1. PtRhB2 [I-4m2]: PET-MAD-S 1.6 (machine-learned potential) V/N 13.3 Å³ per atom
2. MgCd3Se4 [Cm]: r2SCAN meta-GGA D_calc 4.981 g/cm^3, average nearest-neighbor distance 2.617 Å, lattice parameter a 15.90 Å, cell length b 4.314 Å, c 7.457 Å, β (conventional cell) 118.0 °
3. NbAl5 [Cm]: r2SCAN meta-GGA heat of formation -0.17 eV per atom
4. ScGaN2 [R-3m], uniaxial strain ∥ [0001]: +2%: r2SCAN meta-GGA (remark: doubtful: the pseudopotential, basis or grid may have caused an error) minimum optical phonon frequency ω_min at the Γ point (imaginary modes negative) 110.5 cm⁻¹
5. Ga2AlTe3 [C2/m], uniaxial strain ∥ [010]: -2.4%: rVV10 E(ε) − E(0) 3.292 meV atom⁻¹, uniaxial normal stress (compression negative) -1.419 GPa
6. MgNiCu [Imma]: GGA-PBEsol minimum optical phonon frequency ω_min at the Γ point (imaginary modes negative) 103.7 cm⁻¹, electron-phonon coupling parameter 0.176, electron mean free path λ (300 K) 13.61 nm
7. Ca4Pd4MgZn [C2/m]: GGA-PBEsol minimum optical phonon frequency ω_min at the Γ point (imaginary modes negative) 73.75 cm⁻¹
8. GaAlB3N5 [R3m]: SevenNet-l3i5 (machine-learned potential) (remark: without LO-TO splitting) highest phonon wavenumber at q = 0 (without LO–TO splitting) 1161 cm⁻¹
9. SrCaMgTeO6 [Cm]: r2SCAN+D3(BJ)-ATM mean clamped-ion dielectric constant 3.458, long-wavelength index of refraction (isotropic average) 1.859
10. AgZnAsO4 [I-4]: HSE06 hybrid DFT calculated band gap 2.79 eV
11. GaAl3N3As [Pm]: r2SCAN meta-GGA minimum optical phonon frequency ω_min at the Γ point (imaginary modes negative) 94.09 cm⁻¹
12. Cr2Mn [Cmcm], -1.6% biaxial strain parallel to (010): CHGNet 0.3.0 (machine-learned potential) V/N 11.3 Å³ per atom
13. TiSeTe [P-3m1]: DFT-LDA near-Fermi-level density of states (DOS, window half-width ≈ 0.2 eV) 0.492 states/eV per atom
14. In2B3P5 [Imm2]: GGA-PBEsol minimum optical phonon frequency ω_min at the Γ point (imaginary modes negative) 40.62 cm⁻¹
15. alpha-VIr [Cmmm], uniaxial strain ∥ [100]: -1.5%, transverse dimensions constant: SG4 (remark: without LO-TO splitting) highest phonon wavenumber at q = 0 (without LO–TO splitting) 358 cm⁻¹
16. CsAuZnSe2 [Cmme]: HSE06 hybrid DFT V/N 30.1 Å³ per atom
17. K4STe [R-3m]: HSE06 hybrid DFT (remark: doubtful) harmonic mean of the directional hole effective masses 1.981 mₑ
18. boron monoselenide [P63/mmc]: DFT-LDA near-Fermi-level density of states (DOS, window half-width ≈ 0.2 eV) 0.196 states/eV per atom, average Fermi velocity 10.43 10⁵ m/s
19. Y2Ag2Se3S [Cm]: PET-OMAD-S (machine-learned potential) bulk modulus 47 GPa
20. Sc2NO [R-3m]: GGA-PBEsol C13 110.1 GPa, C33 365.1 GPa, C44 147.6 GPa, ħω_p (directional average) 5.889 eV, ħω_p,ab 6.146 eV, ωp ∥ c 5.337 eV
21. RuAg4 [R-3m]: r2SCAN meta-GGA (remark: without LO-TO splitting) highest phonon wavenumber at q = 0 (without LO–TO splitting) 191 cm⁻¹
22. VSn2S2Se4 [P3m1], on the lattice of TaSn2S2Se4: rVV10+SOC calculated band gap 0.00 eV
23. KCaBi [P4/nmm]: GGA-PBEsol calculated band gap 0.93 eV
24. AlBN2 [P-4m2], pressurized to 2.5 GPa: r2SCAN-L V/N 8.0 Å³ per atom